Q: What does Meep, on r²SCAN with the gap of HSE06 give for FeOF (iron oxyfluoride) (Pmn2<sub>1</sub>, no. 31)?
A: The extinction ratio of the wire grid at 193 nm is 25.0 dB and the WGP transmission T (λ = 193 nm) is 28 %.

Task: estimate the an index that was given by hand result for SrTa2N4 (P21/c) (gap: HSE06, wavelength: 193, period: 100, width: 30, height: 150) (remark: with an index that was given by hand).
Answer: extinction ratio of the wire grid at 193 nm 56.7 dB, WGP transmission T (λ = 193 nm) 28 %, refractive index n of the film at 193 nm 2.20 and film extinction coefficient at 193 nm 1.18

Task: estimate the an index that was given by hand result for beta-antimony trioxide (gap: HSE06, wavelength: 193, period: 100, width: 30, height: 150) (remark: with an index that was given by hand).
Answer: extinction ratio of the wire grid at 193 nm 49.7 dB, WGP transmission T (λ = 193 nm) 28 %, refractive index n of the film at 193 nm 2.21 and film extinction coefficient at 193 nm 1.13

Q: What does Meep, on r²SCAN+rVV10 give for InSb<sub>3</sub>O<sub>6</sub> (P2<sub>1</sub>/c, no. 14) (gap: own, wavelength: 193, period: 100, width: 30, height: 150) (remark: a lower bound)?
A: The extinction ratio of the wire grid at 193 nm is 64.4 dB.

Task: estimate the Meep, on r²SCAN+U with the gap of HSE06 result for Sc<sub>3</sub>VO<sub>6</sub> (R-3, no. 148).
Answer: extinction ratio of the wire grid at 193 nm 5.2 dB and WGP transmission T (λ = 193 nm) 66 %

Task: estimate the Meep, on r²SCAN with the gap of HSE06 result for Si7Se12S2 (Ibam).
Answer: extinction ratio of the wire grid at 193 nm 31.4 dB and WGP transmission T (λ = 193 nm) 27 %

Q: What does Meep, on r²SCAN with the gap of HSE06 give for SrHoNiH5 (P21/m)?
A: The extinction ratio of the wire grid at 193 nm is 45.4 dB and the WGP transmission T (λ = 193 nm) is 27 %.

Task: estimate the an index that was given by hand result for Ca2TeBr2 (R3m) (gap: HSE06, wavelength: 193, period: 100, width: 30, height: 150) (remark: with an index that was given by hand).
Answer: extinction ratio of the wire grid at 193 nm 62.0 dB, WGP transmission T (λ = 193 nm) 28 %, refractive index n of the film at 193 nm 2.22 and film extinction coefficient at 193 nm 1.17

Q: What does Meep, on r²SCAN+D4 with the gap of HSE06 give for CdZrTe<sub>2</sub>I<sub>2</sub> (P-3m1, no. 164) (gap: HSE06, wavelength: 193, period: 100, width: 30, height: 150)?
A: The extinction ratio of the wire grid at 193 nm is 30.3 dB and the WGP transmission T (λ = 193 nm) is 27 %.

Q: What does Meep, on r²SCAN with the gap of HSE06 give for Sn<sub>2</sub>Ta<sub>2</sub>O<sub>7</sub> (P2<sub>1</sub>, no. 4)?
A: The extinction ratio of the wire grid at 193 nm is 35.2 dB and the WGP transmission T (λ = 193 nm) is 20 %.

Task: estimate the Meep, on r²SCAN with the gap of HSE06 result for Ga<sub>2</sub>Al<sub>4</sub>S<sub>9</sub> (Cmc2<sub>1</sub>, no. 36).
Answer: extinction ratio of the wire grid at 193 nm 33.6 dB and WGP transmission T (λ = 193 nm) 17 %

Task: estimate the Meep, on r²SCAN with the gap of VASP's r²SCAN result for SiSeS (P3<sub>2</sub>21, no. 154) (gap: own, wavelength: 193, period: 100, width: 30, height: 150).
Answer: extinction ratio of the wire grid at 193 nm 40.8 dB and WGP transmission T (λ = 193 nm) 28 %

Task: estimate the Meep, on r²SCAN with the gap of HSE06 result for K14TlY10Sc5S30 (C2/m) (gap: HSE06, wavelength: 193, period: 100, width: 28, height: 150).
Answer: extinction ratio of the wire grid at 193 nm 42.2 dB and WGP transmission T (λ = 193 nm) 33 %

Task: estimate the Meep, on r²SCAN with the gap of HSE06 result for rutile tin dioxide.
Answer: extinction ratio of the wire grid at 193 nm 8.7 dB and WGP transmission T (λ = 193 nm) 59 %

Q: What does Meep, on r²SCAN give for Hf<sub>3</sub>CN (Fddd, no. 70)?
A: The extinction ratio of the wire grid at 193 nm is 33.7 dB and the WGP transmission T (λ = 193 nm) is 26 %.

Q: What does Meep, on r²SCAN with the gap of HSE06 give for ZnMnS2 (I-42d)?
A: The extinction ratio of the wire grid at 193 nm is 47.4 dB and the WGP transmission T (λ = 193 nm) is 27 %.

Q: What does Meep, on r²SCAN+U with the gap of HSE06 give for 3R-copper aluminum oxide?
A: The extinction ratio of the wire grid at 193 nm is 14.7 dB and the WGP transmission T (λ = 193 nm) is 25 %.

Q: What does Meep, on r²SCAN with the gap of HSE06 give for Sr<sub>2</sub>LuTaN<sub>4</sub> (P2/c, no. 13)?
A: The extinction ratio of the wire grid at 193 nm is 41.3 dB and the WGP transmission T (λ = 193 nm) is 27 %.

Task: estimate the an index that was given by hand result for monoclinic aluminum niobate (gap: HSE06, wavelength: 193, period: 100, width: 30, height: 150) (remark: with an index that was given by hand).
Answer: extinction ratio of the wire grid at 193 nm 62.4 dB, WGP transmission T (λ = 193 nm) 28 %, refractive index n of the film at 193 nm 2.22 and film extinction coefficient at 193 nm 1.17

Q: What does Meep, on r²SCAN with the gap of HSE06 give for CsCaInS<sub>3</sub> (Cmcm, no. 63) (gap: HSE06, wavelength: 193, period: 100, width: 30, height: 150)?
A: The extinction ratio of the wire grid at 193 nm is 36.4 dB and the WGP transmission T (λ = 193 nm) is 25 %.

Q: What does Meep, on r²SCAN+U with the gap of HSE06 give for triclinic nickel metavanadate?
A: The extinction ratio of the wire grid at 193 nm is 35.9 dB and the WGP transmission T (λ = 193 nm) is 26 %.

Q: What does Meep, on r²SCAN+U with the gap of HSE06 give for Na4WO5 (P-1)?
A: The extinction ratio of the wire grid at 193 nm is 28.3 dB and the WGP transmission T (λ = 193 nm) is 28 %.

Q: What does Meep, on r²SCAN with the gap of HSE06 give for KAg2SbS4 (I-42m) (gap: HSE06, wavelength: 193, period: 100, width: 30, height: 150)?
A: The extinction ratio of the wire grid at 193 nm is 28.5 dB and the WGP transmission T (λ = 193 nm) is 28 %.

Task: estimate the Meep, on r²SCAN with the gap of HSE06 result for Ge<sub>2</sub>Sb<sub>2</sub>S<sub>7</sub> (Fdd2, no. 43).
Answer: extinction ratio of the wire grid at 193 nm 38.8 dB and WGP transmission T (λ = 193 nm) 26 %